Simulation summary

crystal & system & functional & effective CN of N & average length of bonds to N [Å] \\
\hline
zinc blende AlN with Zn on 16.7% of the cation sites and Zr on 16.7% of the cation sites & stress-free, one quasi-random Al32Zn8Zr8N48 cell & r2SCAN+rVV10 & 3.8 & 1.939 \\
rock salt Al0.75Sc0.25N with Si on 12.5% of the cation sites and compensating vacancies on 4.17% of the cation sites & stress-free, one quasi-random Al28Sc12Si6N48 cell & r2SCAN+rVV10 & 5.3 & 2.039 \\